Calculated properties

An In atom (bonded to 5 O; 3.55 Å from the defect) at an O vacancy holding one H (charge -1; as H on metal; the missing O was bonded to 3 In; nearest metals In at 1.8 Å, In at 2.1 Å, In at 2.7 Å, In at 3.5 Å and In at 3.6 Å) in amorphous ternary oxide containing indium and zinc in a mole ratio of 2 to 1 was studied in r2SCAN (remark: such values missed their lab check, which had only other elements; a learned potential made the glass; it may ionize in a larger cell; metals trap two of the electrons, and in HSE06 such forms are almost never as stable as charge +1), where its ¹¹⁵In quadrupole coupling C_Q (eQV_zz/h) equals -163 MHz and its quadrupolar asymmetry parameter η_Q equals 0.35.
Within LAK on r²SCAN geometries, an In atom (with a share of the trapped electrons; neighbours O at 2.04, 2.12 and 2.29 Å; nearest metal In at 3.03 Å; 1.57 Å from the defect) at an O vacancy (charge 0; the missing O was bonded to 3 In; nearest metals In at 1.6 Å, In at 1.9 Å, In at 2.1 Å, In at 3.6 Å and In at 3.6 Å) in amorphous ternary oxide containing indium and zinc in a mole ratio of 5 to 1 (remark: such values missed their lab check, which had only other elements; a learned potential made the glass; the sign means little, as η is near 1) is found to have a ¹¹⁵In quadrupole coupling C_Q (eQV_zz/h) of -343 MHz and a quadrupolar asymmetry parameter η_Q of 0.89.